Calculated properties

We ran PET-OMat-S (machine-learned potential) on rhombohedral Hg1 Pb3 Se4 (space group R-3m) and found that its ΔEf is -0.42 eV atom⁻¹.

When rhombohedral Ga1 In4 P3 Sb2 (space group R3m) (biaxial ε∥ = -4.5%, (11-20) plane) is calculated with WC, the atomic volume is 27.0 Å³/atom.